Calculated properties

Formula & Space group & Case & Functional & Remark & Formation energy with Fermi level in mid gap [eV] \\
\hline
Ga2Al2As2O9 & Pbam, #55 & Si substitutional on Al, in the growth that favours it most & r²SCAN with HSE06 band edges & further charges may be stable & 1.32 \\